tetragonal (O2)Al2F8 in I41, No. 80 by r2SCAN+rVV10 → density 3.26 g/cm³, energy above competing phases 77 meV/atom, cohesive energy 4.26 eV/atom
trigonal Na2Mn3O4 in P-3m1, No. 164 by r2SCAN+U → largest atomic moment 3.92 μB, magnetisation 0.00 T, lead of parallel spins over the best other order -244 meV per magnetic atom